Calculated properties

| crystal | space group | case | theory | ρ (paramagnetic, DMFT, T = 600 K) [μΩ cm] |
|---|---|---|---|---|
| intermetallic LaCoNi4 | Cmmm | j: 1.25, double counting: fixed, bands: r2scan, kelvin: 600 | r2SCAN+DMFT at 600 K with J = 1.25 eV and a fixed double counting, paramagnetic, with an assumed rate for phonons | 79.6 |